Relaxed structures from a DFT study of a Si vacancy near the interface of pseudomorphic Si0.5Ge0.5 on Si(001)

They can include metastable forms and reference structures, such as a clean host or a free molecule. Learned potentials proposed many of the starting structures, and made any amorphous part.

A periodic cell (Ge60Si179), relaxed in r2SCAN:
239
Lattice="12.174 0 0 0 12.174 0 0 0 33.1968" pbc="T T T"
Ge 7.903 0.601 0.704
Si 11.582 1.818 0.69
Si 3.048 3.024 0.744
Si 6.677 4.261 0.685
Ge 10.339 5.47 0.676
Ge 1.832 6.67 0.725
Si 5.464 7.965 0.699
Ge 9.114 9.163 0.712
Ge 0.625 10.314 0.71
Si 4.269 11.575 0.734
Ge 0.02 0.021 2.122
Si 3.652 1.208 2.122
Ge 7.249 2.454 2.124
Ge 10.993 3.629 2.111
Si 2.416 4.819 2.122
Ge 6.075 6.109 2.061
Ge 9.783 7.316 2.137
Si 1.226 8.498 2.13
Si 4.891 9.764 2.104
Si 8.477 10.963 2.134
Si 1.86 0.615 3.521
Si 5.442 1.793 3.528
Ge 9.126 3.043 3.532
Si 0.625 4.26 3.527
Ge 4.23 5.479 3.508
Ge 7.898 6.73 3.534
Si 11.633 7.88 3.523
Ge 3.054 9.151 3.514
Si 6.68 10.364 3.518
Ge 10.314 11.556 3.516
Si 6.078 -0.001 4.908
Ge 1.222 2.429 4.947
Ge 4.86 3.622 4.95
Si 0.022 6.067 4.894
Si 3.646 7.309 4.906
Si 7.284 8.564 4.902
Ge 10.99 9.701 4.911
Si 2.463 11.005 4.91
Ge 9.723 1.212 4.997
Ge 8.495 4.875 4.971
Si 7.848 0.617 6.332
Ge 1.843 6.663 6.315
Ge 5.472 7.906 6.294
Ge 9.12 9.091 6.326
Ge 0.642 10.419 6.336
Si 4.263 11.598 6.282
Si 11.574 1.817 6.377
Si 3.034 3.058 6.367
Si 6.684 4.222 6.358
Ge 10.393 5.48 6.351
Ge 3.655 1.217 7.745
Si 7.261 2.416 7.719
Si 10.99 3.628 7.727
Si 2.461 4.853 7.748
Ge 1.202 8.525 7.738
Ge 4.85 9.779 7.703
Ge 8.548 10.989 7.725
Si 0.006 0.039 7.784
Ge 6.081 6.055 7.754
Si 9.719 7.281 7.759
Si 5.482 1.866 9.145
Ge 9.128 3.018 9.078
Si 7.921 6.696 9.123
Ge 6.698 10.369 9.149
Si 10.38 11.55 9.14
Si 1.817 0.622 9.16
Ge 0.628 4.241 9.157
Si 4.244 5.446 9.15
Ge 11.527 7.904 9.181
Ge 3.033 9.155 9.179
Ge 9.737 1.185 10.547
Si 4.834 3.643 10.534
Ge 8.516 4.873 10.514
Si 2.401 11.001 10.535
Ge 6.106 0.063 10.571
Si 1.264 2.419 10.571
Si 0.037 6.078 10.561
Ge 3.66 7.266 10.579
Ge 7.313 8.499 10.562
Si 10.916 9.755 10.552
Ge 6.668 4.224 11.947
Ge 10.374 5.491 11.94
Ge 0.584 10.367 11.935
Ge 4.213 11.607 11.947
Si 7.934 0.62 12
Ge 11.603 1.807 11.966
Si 3.052 3.051 11.956
Si 1.823 6.64 11.965
Si 5.491 7.887 11.964
Si 9.124 9.184 11.955
Ge 1.218 8.487 13.337
Ge 4.885 9.731 13.332
Si 3.649 1.262 13.351
Si 7.333 2.425 13.366
Ge 10.958 3.654 13.405
Si 2.436 4.849 13.362
Ge 6.059 6.078 13.403
Ge 9.695 7.34 13.356
Si 8.559 10.984 13.35
Si 12.157 12.156 13.384
Ge 1.828 0.618 14.739
Ge 5.486 1.838 14.768
Si 9.097 3.06 14.77
Si 0.636 4.274 14.755
Si 4.219 5.45 14.789
Si 7.911 6.661 14.778
Ge 11.541 7.948 14.797
Ge 3.065 9.079 14.787
Ge 6.731 10.386 14.758
Si 10.353 11.563 14.754
Si 6.094 0.015 16.187
Ge 9.722 1.223 16.16
Ge 1.22 2.467 16.188
Si 4.869 3.669 16.177
Si 8.506 4.857 16.158
Ge 0.005 6.068 16.186
Si 3.658 7.25 16.188
Ge 7.316 8.496 16.166
Si 10.942 9.789 16.18
Ge 2.449 10.955 16.195
Si 6.691 4.264 17.548
Si 10.31 5.45 17.546
Si 5.469 7.889 17.548
Si 7.892 0.609 17.576
Si 11.553 1.841 17.572
Si 3.079 3.05 17.567
Si 1.845 6.694 17.57
Si 9.142 9.148 17.552
Si 0.584 10.359 17.558
Si 4.301 11.58 17.563
Si 12.171 0.015 18.92
Si 3.668 1.219 18.931
Si 7.297 2.443 18.938
Si 10.939 3.657 18.936
Si 2.442 4.864 18.927
Si 6.082 6.084 18.928
Si 9.713 7.296 18.884
Si 1.213 8.528 18.904
Si 4.904 9.738 18.89
Si 8.524 10.955 18.931
Si 11.536 7.892 20.226
Si 3.072 9.152 20.223
Si 1.825 0.616 20.277
Si 5.473 1.833 20.313
Si 9.129 3.043 20.312
Si 0.611 4.261 20.281
Si 4.252 5.483 20.291
Si 7.907 6.701 20.29
Si 6.705 10.338 20.297
Si 10.358 11.565 20.283
Si 0.009 6.116 21.618
Si 3.634 7.343 21.615
Si 10.974 9.705 21.612
Si 2.429 10.933 21.612
Si 9.742 1.197 21.661
Si 1.216 2.436 21.651
Si 4.863 3.676 21.667
Si 8.538 4.888 21.665
Si 7.307 8.519 21.675
Si 6.07 12.159 21.662
Si 0.722 10.004 22.945
Si 7.906 0.587 23.015
Si 11.604 1.711 23.015
Si 2.999 3.162 23.016
Si 6.703 4.283 23.018
Si 10.399 5.471 23.013
Si 1.716 7.047 22.951
Si 5.44 7.94 23.012
Si 9.172 9.103 23.013
Si 4.21 11.576 23.011
Si 2.383 5.103 24.327
Si 0.048 11.944 24.325
Si 3.607 1.271 24.354
Si 7.305 2.434 24.362
Si 11 3.602 24.357
Si 6.136 6.134 24.371
Si 9.972 7.353 24.4
Si 4.637 9.692 24.394
Si 8.47 10.909 24.369
Si 1.799 0.574 25.707
Si 5.459 1.831 25.708
Si 9.15 3.036 25.712
Si 0.632 4.303 25.712
Si 4.266 5.529 25.711
Si 8.029 6.735 25.709
Si 6.578 10.305 25.706
Si 10.34 11.512 25.712
Si 11.915 8.022 25.774
Si 2.689 9.022 25.764
Si 1.218 2.439 27.049
Si 9.753 1.198 27.06
Si 4.856 3.669 27.056
Si 8.543 4.875 27.068
Si 0.03 6.106 27.111
Si 3.614 7.314 27.101
Si 7.302 8.52 27.071
Si 10.985 9.73 27.11
Si 2.4 10.941 27.098
Si 6.062 12.164 27.062
Si 7.908 0.597 28.412
Si 11.57 1.837 28.427
Si 3.043 3.036 28.426
Si 6.695 4.265 28.417
Si 10.35 5.492 28.446
Si 5.472 7.911 28.432
Si 9.125 9.128 28.442
Si 4.253 11.549 28.436
Si 1.839 6.668 28.499
Si 0.596 10.385 28.492
Si 0.004 0.037 29.83
Si 3.646 1.211 29.792
Si 7.299 2.427 29.78
Si 10.962 3.655 29.799
Si 2.446 4.841 29.83
Si 6.074 6.077 29.792
Si 9.723 7.305 29.808
Si 1.217 8.531 29.815
Si 4.873 9.732 29.795
Si 8.521 10.966 29.797
Si 9.126 3.038 31.147
Si 1.841 0.616 31.186
Si 5.469 1.824 31.155
Si 0.614 4.244 31.173
Si 4.269 5.467 31.183
Si 7.89 6.694 31.163
Si 11.556 7.921 31.158
Si 3.052 9.131 31.169
Si 6.691 10.35 31.156
Si 10.346 11.585 31.161
Si 9.756 1.229 32.528
Si 4.856 3.637 32.545
Si 8.483 4.851 32.505
Si 0.003 6.089 32.495
Si 3.671 7.312 32.529
Si 7.277 8.523 32.518
Si 10.951 9.752 32.505
Si 2.474 10.959 32.537
Si 6.057 12.167 32.516
Si 1.235 2.434 32.553

A periodic cell (Ge60Si179, charge +1, net moment 1 μB), relaxed in r2SCAN:
239
Lattice="12.174 0 0 0 12.174 0 0 0 33.1968" pbc="T T T"
Ge 7.91 0.613 0.686
Si 11.587 1.831 0.677
Si 3.04 3.035 0.734
Si 6.669 4.274 0.667
Ge 10.338 5.485 0.668
Ge 1.83 6.681 0.722
Si 5.464 7.974 0.691
Ge 9.115 9.173 0.704
Ge 0.625 10.322 0.706
Si 4.268 11.581 0.728
Ge 0.021 0.033 2.114
Si 3.65 1.218 2.112
Ge 7.246 2.464 2.108
Ge 10.989 3.639 2.101
Si 2.41 4.827 2.116
Ge 6.07 6.117 2.054
Ge 9.78 7.327 2.133
Si 1.225 8.508 2.129
Si 4.892 9.772 2.099
Si 8.479 10.976 2.123
Si 1.862 0.622 3.515
Si 5.443 1.8 3.518
Ge 9.123 3.049 3.522
Si 0.621 4.266 3.522
Ge 4.228 5.483 3.502
Ge 7.895 6.734 3.527
Si 11.632 7.887 3.52
Ge 3.056 9.156 3.511
Si 6.682 10.372 3.51
Ge 10.316 11.564 3.508
Si 6.078 0.005 4.901
Ge 1.219 2.434 4.943
Ge 4.859 3.625 4.944
Si 0.019 6.072 4.891
Si 3.645 7.312 4.904
Si 7.283 8.57 4.896
Ge 10.988 9.708 4.908
Si 2.463 11.01 4.906
Ge 9.72 1.218 4.991
Ge 8.493 4.879 4.966
Si 7.848 0.619 6.329
Ge 10.391 5.48 6.349
Ge 1.842 6.663 6.313
Ge 5.472 7.908 6.29
Ge 9.119 9.092 6.322
Ge 0.643 10.421 6.334
Si 4.265 11.6 6.279
Si 11.573 1.818 6.374
Si 3.034 3.059 6.364
Si 6.683 4.223 6.355
Ge 3.655 1.218 7.744
Si 7.261 2.417 7.719
Si 10.989 3.628 7.727
Si 2.461 4.853 7.748
Ge 1.201 8.525 7.737
Ge 4.85 9.78 7.702
Ge 8.546 10.989 7.724
Si 0.005 0.04 7.784
Ge 6.08 6.055 7.753
Si 9.717 7.281 7.758
Si 5.483 1.863 9.146
Ge 9.128 3.015 9.08
Si 7.92 6.692 9.124
Si 10.379 11.547 9.14
Si 1.82 0.618 9.159
Ge 0.628 4.237 9.158
Si 4.246 5.442 9.151
Ge 11.526 7.901 9.18
Ge 3.034 9.15 9.178
Ge 6.699 10.365 9.15
Si 4.835 3.639 10.538
Ge 8.514 4.868 10.519
Si 2.404 10.996 10.536
Ge 6.108 0.059 10.575
Ge 9.736 1.18 10.551
Si 1.266 2.414 10.572
Si 0.034 6.074 10.563
Ge 3.66 7.261 10.581
Ge 7.311 8.494 10.567
Si 10.915 9.751 10.553
Ge 10.372 5.485 11.946
Ge 0.587 10.36 11.934
Si 7.936 0.613 12.008
Ge 11.605 1.8 11.967
Si 3.055 3.041 11.961
Ge 6.67 4.215 11.957
Si 1.823 6.63 11.967
Si 5.491 7.875 11.971
Si 9.125 9.178 11.958
Ge 4.217 11.597 11.951
Ge 1.218 8.479 13.337
Ge 4.887 9.72 13.34
Si 3.652 1.25 13.357
Si 7.335 2.416 13.38
Ge 10.961 3.646 13.408
Si 2.435 4.839 13.366
Ge 6.057 6.067 13.416
Ge 9.691 7.334 13.363
Si 8.56 10.975 13.359
Si 12.16 12.147 13.385
Ge 1.83 0.605 14.742
Ge 5.487 1.819 14.781
Si 9.106 3.053 14.78
Si 0.638 4.261 14.762
Si 4.214 5.435 14.801
Si 7.909 6.656 14.792
Ge 11.543 7.938 14.799
Ge 3.064 9.066 14.79
Ge 6.735 10.37 14.771
Si 10.359 11.549 14.757
Ge 9.731 1.208 16.165
Ge 1.221 2.451 16.195
Si 4.861 3.649 16.189
Si 8.519 4.854 16.166
Ge 0.012 6.059 16.19
Si 3.655 7.239 16.196
Ge 7.315 8.487 16.195
Si 10.946 9.775 16.186
Ge 2.443 10.94 16.198
Si 6.09 12.165 16.204
Si 6.695 4.255 17.535
Si 7.903 0.586 17.576
Si 11.561 1.819 17.585
Si 3.07 3.026 17.59
Si 10.327 5.447 17.561
Si 1.847 6.683 17.582
Si 5.454 7.882 17.569
Si 9.159 9.13 17.572
Si 0.585 10.339 17.57
Si 4.286 11.556 17.578
Si 7.3 2.429 18.912
Si 10.95 3.642 18.939
Si 2.447 4.854 18.939
Si 6.093 6.068 18.92
Si 9.754 7.29 18.919
Si 1.214 8.512 18.925
Si 4.862 9.72 18.927
Si 8.53 10.935 18.942
Si 12.171 12.159 18.941
Si 3.65 1.183 18.958
Si 1.808 0.561 20.33
Si 5.482 1.82 20.287
Si 9.123 3.033 20.287
Si 0.617 4.252 20.293
Si 4.272 5.461 20.29
Si 7.92 6.688 20.274
Si 11.576 7.891 20.294
Si 3.032 9.12 20.296
Si 6.69 10.331 20.282
Si 10.362 11.55 20.315
Si 8.53 4.868 21.642
Si 3.653 7.294 21.643
Si 7.299 8.509 21.634
Si 6.081 12.162 21.637
Si 9.73 1.205 21.652
Si 1.218 2.418 21.652
Si 4.879 3.645 21.651
Si 0.027 6.089 21.669
Si 10.975 9.699 21.685
Si 2.395 10.878 21.73
Si 7.899 0.602 23.004
Si 11.56 1.817 23
Si 3.049 3.037 22.997
Si 6.706 4.261 23.003
Si 10.363 5.476 22.999
Si 1.856 6.699 23.022
Si 5.479 7.902 22.994
Si 9.113 9.126 22.995
Si 4.251 11.562 23.001
Si 0.579 10.243 23.158
Si 9.802 7.331 24.342
Si 4.821 9.719 24.338
Si 3.646 1.214 24.361
Si 7.307 2.435 24.361
Si 10.966 3.65 24.364
Si 2.455 4.873 24.354
Si 6.117 6.095 24.357
Si 8.496 10.949 24.358
Si 12.153 12.156 24.381
Si 11.669 8.052 25.612
Si 1.809 0.634 25.718
Si 5.473 1.833 25.713
Si 9.132 3.055 25.718
Si 0.62 4.288 25.709
Si 4.283 5.481 25.713
Si 7.954 6.716 25.716
Si 2.983 9.132 25.689
Si 6.66 10.343 25.721
Si 10.309 11.592 25.734
Si 0.045 6.178 26.995
Si 3.618 7.31 27.037
Si 2.395 10.958 27.047
Si 6.071 0.004 27.07
Si 9.725 1.242 27.091
Si 1.215 2.465 27.08
Si 4.879 3.658 27.079
Si 8.537 4.887 27.072
Si 7.303 8.529 27.066
Si 10.965 9.767 27.058
Si 7.897 0.621 28.439
Si 11.566 1.848 28.437
Si 3.046 3.061 28.436
Si 6.704 4.272 28.436
Si 10.374 5.534 28.39
Si 1.825 6.717 28.436
Si 5.464 7.929 28.411
Si 9.128 9.142 28.428
Si 0.598 10.374 28.443
Si 4.248 11.561 28.418
Si 0.007 0.027 29.803
Si 3.639 1.223 29.784
Si 7.296 2.444 29.803
Si 10.973 3.694 29.772
Si 2.438 4.888 29.795
Si 6.068 6.096 29.78
Si 9.737 7.321 29.785
Si 1.216 8.547 29.793
Si 4.858 9.742 29.778
Si 8.521 10.974 29.791
Si 9.138 3.067 31.135
Si 7.894 6.713 31.141
Si 11.561 7.934 31.146
Si 6.685 10.358 31.143
Si 10.353 11.588 31.148
Si 1.835 0.619 31.172
Si 5.46 1.834 31.157
Si 0.619 4.272 31.154
Si 4.256 5.494 31.166
Si 3.045 9.144 31.158
Si 6.055 0.001 32.508
Si 9.767 1.245 32.507
Si 1.234 2.45 32.53
Si 4.84 3.657 32.53
Si 8.481 4.87 32.494
Si 0.003 6.105 32.488
Si 3.666 7.33 32.523
Si 7.277 8.534 32.506
Si 10.953 9.761 32.498
Si 2.47 10.969 32.529

A periodic cell (Ge60Si179, charge +1, net moment 1 μB), relaxed in r2SCAN:
239
Lattice="12.174 0 0 0 12.174 0 0 0 33.1968" pbc="T T T"
Ge 7.925 0.585 0.688
Si 11.602 1.808 0.679
Si 3.053 3.01 0.734
Si 6.679 4.247 0.669
Ge 10.355 5.465 0.675
Ge 1.841 6.663 0.724
Si 5.472 7.955 0.695
Ge 9.125 9.156 0.705
Ge 0.637 10.304 0.709
Si 4.276 11.563 0.733
Ge 0.033 0.014 2.12
Si 3.661 1.199 2.119
Ge 7.263 2.443 2.11
Ge 11.006 3.62 2.104
Si 2.421 4.808 2.116
Ge 6.078 6.094 2.054
Ge 9.791 7.311 2.134
Si 1.234 8.49 2.132
Si 4.899 9.753 2.104
Si 8.489 10.955 2.13
Si 1.871 0.609 3.522
Si 5.455 1.785 3.52
Ge 9.136 3.037 3.524
Si 0.634 4.252 3.525
Ge 4.236 5.468 3.505
Ge 7.903 6.72 3.526
Si 11.64 7.875 3.524
Ge 3.063 9.144 3.516
Si 6.689 10.358 3.514
Ge 10.325 11.553 3.513
Ge 1.23 2.424 4.948
Ge 4.87 3.614 4.946
Si 0.028 6.061 4.893
Si 3.652 7.3 4.906
Si 7.29 8.556 4.898
Ge 10.997 9.698 4.911
Si 2.471 10.999 4.911
Si 6.087 12.167 4.905
Ge 9.73 1.208 4.995
Ge 8.502 4.869 4.967
Si 7.855 0.615 6.332
Ge 1.848 6.658 6.316
Ge 5.478 7.902 6.293
Ge 9.125 9.087 6.324
Ge 0.649 10.416 6.338
Si 4.271 11.595 6.283
Si 11.581 1.814 6.378
Si 3.043 3.054 6.368
Si 6.691 4.219 6.356
Ge 10.398 5.476 6.35
Ge 3.662 1.215 7.748
Si 7.267 2.415 7.721
Si 10.995 3.625 7.729
Ge 1.207 8.523 7.74
Ge 4.856 9.777 7.704
Ge 8.553 10.986 7.725
Si 0.011 0.037 7.787
Si 2.467 4.849 7.751
Ge 6.087 6.052 7.756
Si 9.723 7.279 7.76
Si 5.488 1.867 9.15
Ge 9.132 3.018 9.082
Si 7.925 6.696 9.126
Si 10.383 11.55 9.143
Si 1.823 0.622 9.163
Ge 0.632 4.241 9.16
Si 4.249 5.446 9.153
Ge 11.53 7.905 9.182
Ge 3.038 9.155 9.181
Ge 6.703 10.37 9.152
Si 4.837 3.644 10.54
Ge 8.518 4.873 10.52
Si 2.407 11.002 10.54
Ge 6.112 0.065 10.578
Ge 9.74 1.186 10.553
Si 1.268 2.42 10.575
Si 0.037 6.08 10.564
Ge 3.664 7.267 10.583
Ge 7.317 8.502 10.567
Si 10.919 9.756 10.556
Ge 10.373 5.496 11.947
Ge 0.588 10.372 11.938
Si 7.938 0.625 12.01
Ge 11.605 1.812 11.972
Si 3.054 3.055 11.963
Ge 6.67 4.227 11.957
Si 1.824 6.643 11.968
Si 5.494 7.89 11.969
Si 9.128 9.189 11.961
Ge 4.219 11.61 11.954
Ge 1.219 8.491 13.34
Ge 4.889 9.734 13.34
Si 3.651 1.265 13.357
Si 7.335 2.431 13.38
Ge 10.959 3.66 13.411
Si 2.433 4.856 13.368
Ge 6.06 6.085 13.412
Ge 9.692 7.345 13.365
Si 8.563 10.989 13.361
Si 12.16 12.16 13.39
Ge 1.829 0.626 14.745
Ge 5.484 1.841 14.78
Si 9.101 3.072 14.783
Si 0.633 4.284 14.765
Si 4.215 5.462 14.794
Si 7.908 6.672 14.793
Ge 11.541 7.956 14.803
Ge 3.064 9.087 14.791
Ge 6.736 10.389 14.77
Si 10.358 11.569 14.765
Si 6.086 0.013 16.197
Ge 9.726 1.233 16.17
Ge 1.219 2.477 16.195
Si 4.864 3.682 16.179
Si 8.513 4.873 16.174
Ge 0.004 6.082 16.199
Si 3.653 7.261 16.196
Ge 7.316 8.505 16.192
Si 10.943 9.794 16.192
Ge 2.443 10.96 16.2
Si 6.689 4.278 17.545
Si 7.889 0.611 17.574
Si 11.555 1.853 17.586
Si 3.076 3.07 17.574
Si 10.315 5.474 17.573
Si 1.844 6.709 17.584
Si 5.456 7.904 17.566
Si 9.152 9.152 17.578
Si 0.58 10.367 17.572
Si 4.288 11.581 17.576
Si 12.164 0.022 18.93
Si 3.661 1.234 18.926
Si 7.292 2.449 18.922
Si 2.444 4.884 18.94
Si 6.087 6.094 18.928
Si 9.735 7.319 18.938
Si 1.211 8.54 18.924
Si 4.864 9.74 18.924
Si 8.515 10.964 18.938
Si 10.947 3.676 18.951
Si 1.822 0.636 20.276
Si 5.472 1.837 20.301
Si 9.115 3.057 20.292
Si 0.617 4.293 20.305
Si 4.269 5.488 20.296
Si 7.897 6.716 20.306
Si 11.571 7.922 20.298
Si 3.035 9.151 20.287
Si 6.684 10.346 20.299
Si 10.342 11.583 20.298
Si 1.212 2.453 21.646
Si 3.652 7.322 21.644
Si 2.419 10.983 21.633
Si 9.722 1.23 21.651
Si 4.875 3.668 21.657
Si 8.524 4.888 21.653
Si 0.019 6.127 21.684
Si 7.279 8.543 21.686
Si 10.95 9.745 21.653
Si 6.077 12.169 21.659
Si 7.896 0.612 23.016
Si 11.552 1.846 23
Si 3.039 3.071 23.001
Si 6.703 4.276 23.014
Si 10.361 5.494 23.014
Si 9.127 9.137 23.022
Si 0.617 10.371 23.02
Si 4.218 11.573 23.028
Si 1.868 6.755 23.064
Si 5.424 7.93 23.066
Si 12.141 0.02 24.356
Si 3.639 1.248 24.36
Si 7.303 2.445 24.372
Si 10.96 3.664 24.37
Si 2.45 4.89 24.376
Si 6.104 6.097 24.381
Si 9.781 7.324 24.371
Si 1.308 8.62 24.418
Si 4.757 9.757 24.421
Si 8.479 10.951 24.369
Si 1.817 0.597 25.702
Si 5.477 1.823 25.722
Si 9.137 3.043 25.728
Si 0.621 4.263 25.723
Si 4.28 5.479 25.738
Si 7.947 6.703 25.734
Si 11.637 7.939 25.741
Si 6.633 10.325 25.75
Si 10.322 11.559 25.729
Si 2.464 10.884 26.932
Si 6.09 0.002 27.085
Si 9.741 1.216 27.088
Si 1.225 2.433 27.084
Si 4.884 3.644 27.09
Si 8.534 4.866 27.09
Si 0.02 6.089 27.09
Si 3.671 7.306 27.065
Si 7.306 8.512 27.092
Si 10.954 9.739 27.088
Si 7.917 0.603 28.447
Si 11.58 1.815 28.437
Si 3.055 3.032 28.436
Si 6.708 4.251 28.449
Si 10.363 5.473 28.445
Si 1.854 6.7 28.429
Si 5.478 7.894 28.436
Si 0.663 10.313 28.375
Si 4.248 11.506 28.377
Si 9.132 9.126 28.451
Si 3.643 1.181 29.765
Si 7.308 2.421 29.81
Si 10.973 3.643 29.803
Si 2.455 4.866 29.797
Si 6.09 6.07 29.805
Si 9.74 7.295 29.804
Si 1.237 8.521 29.789
Si 4.873 9.722 29.781
Si 8.527 10.954 29.806
Si 0.05 12.156 29.766
Si 5.468 1.798 31.147
Si 11.576 7.911 31.144
Si 10.384 11.552 31.13
Si 1.85 0.585 31.163
Si 9.144 3.026 31.16
Si 0.633 4.245 31.156
Si 4.27 5.467 31.173
Si 7.911 6.685 31.165
Si 3.06 9.122 31.158
Si 6.691 10.34 31.152
Si 9.79 1.206 32.509
Si 1.248 2.422 32.528
Si 4.849 3.624 32.527
Si 8.498 4.843 32.51
Si 0.018 6.083 32.488
Si 3.676 7.307 32.526
Si 7.285 8.514 32.514
Si 10.969 9.737 32.499
Si 2.483 10.944 32.533
Si 6.065 12.153 32.516
